DFT-PBEsol predicts that tetragonal Co2 Ge1 Mg2 (P4/mbm, #127) has an incompressibility of 112 GPa. DFT-HSE06 predicts that orthorhombic Bi2 Mg1 Sr2 (Cmc2₁, #36) has a calculated direct band gap of 0.993 eV. DFT-r2SCAN gives orthorhombic Ag5 Sn1(100) surface (Cmmm, #65) (film thickness 4.2 Å) a mean density of states in a window of roughly ±0.2 eV centred on EF of 0.351 states/eV per atom. DFT (LDA) predicts that trigonal Hf1 S4 V1 (P3̄m1, #164) has a mean density of states in a window of roughly ±0.4 eV centred on EF of 0.460 states/eV per atom, a spin polarization ratio near the Fermi energy of 71.68 % and a largest local spin magnetic moment μ_spin of 1.122 μ_B. DFT-r2SCAN gives rhombohedral Au1 Co1 O2(112̄0) surface (R3̄m, #166) (film thickness 7.2 Å) an E_vac − EF of 4.94 eV. r2SCAN+SOC gives the (110) surface of BeZnTe2 (I-42d) (10.3 Å film) a calculated electronic band gap of 2.02 eV. DFT (LDA) gives a sheet of ZrSe3 (P21/m) (2 layers) an electron affinity χ of 5.12 eV. DFT-PBEsol predicts that MgSe (Cm) has a volume per atom of 26.1 A^3/atom. SevenNet-0 (machine-learned potential) predicts that Br on the Se site (Br_Se) (site 3 of 3) in monoclinic Cd2 Hg3 Se3 Te2 (Cm, #8) (sublattice concentration 1/9) has a substitutional energy of -0.69 eV. DFT-HSE06 gives neutral In on the Sb site (In_Sb) in tetragonal As1 In4 P1 Sb2 (P4̄m2, #115) (32-site supercell, all Δμ = 0 relative to the elemental phases) (remark: doubtful: it includes the strain energy of another functional's geometry) a formation energy E_f of 1.75 eV. DFT-HSE06 predicts that orthorhombic tungstic oxide (Pbcn, #60) has a ΔHf of -2.12 eV per atom. Experimentally, WO3 (monoclinic, P21/c) has a formation enthalpy of -842.7 kJ/mol (298 K). PET-MAD-S 1.6 (machine-learned potential) gives orthorhombic Cd3 S2 Te1(010) surface (Fdd2, #43) (film thickness 6.4 Å) a γ_surf of 0.36 J/m^2. DFT-r2SCAN predicts that orthorhombic Mn1 Mo5 Nb6 (Immm, #71) has a mean density of states in a window of roughly ±0.4 eV centred on EF of 0.649 states/eV per atom. DFT-r2SCAN predicts that hexagonal As1 Au1 Ca1(112̄0) surface (P6₃mc, #186) (film thickness 4.4 Å) has a calculated electronic band gap of 0.77 eV. DFT-PBEsol gives the (100) surface of ErSF (P4/nmm) (3.7 Å film) (remark: not the ground state) an electron affinity χ of 5.96 eV. DFT-r2SCAN gives a neutral Cs vacancy (V_Cs) (16-fold site) in orthorhombic Bi1 Cs4 Cu2 Sb1 (Amm2, #38) (32 atoms/cell) an average outward displacement of the defect's nearest neighbors of -0.050 Å and a largest displacement of a host atom of 0.667 Å. DFT-PBEsol predicts that Hf on the Mo site (Hf_Mo) in cubic Ir1 Mo3 (Pm3̄n, #223) (4.17% Hf substitution) (remark: doubtful) has a mean density of states in a window of roughly ±0.4 eV centred on EF of 1.071 states/eV per atom. DFT-PBEsol gives a (110)-oriented surface of orthorhombic CuMoO₄ (copper(II) molybdate) (Cmcm, #63) (film thickness 9.6 Å) (remark: doubtful: the cells may be in different spin or electronic states, so their differences needn't come from the stated change) a magnetization M of 0.15 Bohr magnetons per atom. vdW-DF2 predicts that Bi substituting for Zn in Zn2SiO4 (I-42d) (1 in 8) (remark: doubtful: it includes the strain energy of another functional's geometry) has a substitutional energy of 3.73 eV. HSEsol gives a free-standing 2D crystal of monoclinic Nb3 Re1 Se8 (Cm, #8) (layer count 2) a largest local spin magnetic moment μ_spin of 0.643 μ_B. r2SCAN+rVV10 predicts that Sn substituting for Bi (site 1 of 2) in Rb3KNa2Bi2 (P3m1) (1 in 8) (remark: doubtful: it includes the strain energy of another functional's geometry) has a substitutional energy of 1.55 eV. PET-OMAD-S (machine-learned potential) gives a neutral Ga vacancy (V_Ga) (3-fold site) in tetragonal Ga3 Mo1 (P4₂/mnm, #136) (Ga-rich limit, 32-atom supercell) a formation energy E_f of 2.17 eV. PET-MAD-S 1.6 (machine-learned potential) gives a neutral Al vacancy (V_Al) (5-fold site) in tetragonal Al3 La2 Si1 Zn4 (P4̄m2, #115) (40-site supercell, all Δμ = 0 relative to the elemental phases) a formation energy E_f of 0.90 eV. DFT-r2SCAN predicts that orthorhombic Bi1 Cu1 Pt1 S3 (P2₁2₁2₁, #19) has a ΔHf of -0.48 eV per atom. vdW-DF-cx predicts that a neutral P vacancy (V_P) (site 4 of 8) in trigonal Al7 Ga1 P8 (P3m1, #156) (64-site supercell, all Δμ = 0 relative to the elemental phases) (remark: doubtful: it includes the strain energy of another functional's geometry) has a formation energy E_f of 3.84 eV. HISS predicts that trigonal Ag2 As2 Ca1 Sr1(112̄0) surface (P3̄m1, #164) (film thickness 8.9 Å) has a calculated direct band gap of 0.850 eV. r2SCAN+D3(BJ) gives Se on the S site (Se_S) (site 1 of 2) in monoclinic Ca5 S6 Sr1 (C2/m, #12) (sublattice concentration 1/18) a substitutional energy of 0.47 eV. MACE-MPA-0 (machine-learned potential) predicts that hexagonal Fe1 Sb1 V1(112̄0) surface (P6₃/mmc, #194) (film thickness 8.7 Å) has a γ_surf of 0.60 J/m^2. PET-OMat-S (machine-learned potential) predicts that monoclinic Ge3 Ni1 Pd1 Ru2 Si1 (Cm, #8) has an incompressibility of 154 GPa. DFT-PBEsol predicts that tetragonal Hf2 N5 Nb1 Zr2 (I4mm, #107) has a mean density of states in a window of roughly ±0.4 eV centred on EF of 0.308 states/eV per atom. DFT-PBEsol gives rhombohedral Hf6 N7 Ti1 (R3̄, #148) (remark: doubtful) a mean density of states in a window of roughly ±0.4 eV centred on EF of 0.342 states/eV per atom. SG4 gives tetragonal C1 Sn2 Y4(100) surface (I4/mmm, #139) (film thickness 11.8 Å) (remark: doubtful: it includes the strain energy of another functional's geometry) a γ_surf of 1.25 J/m^2.